DFT results

We ran r²SCAN on HfCo₃B (P4/mbm) and found that its net magnetic moment μ is 0.51 μB/atom.
When Rb₂Sn₂IF₅ (Cm) is calculated with HSE, the calculated smallest direct band-gap energy Eg,dir is 4.46 eV, the ρ is 3.70 g/cm3 and the ΔE vs. competing phases is 19 meV atom⁻¹.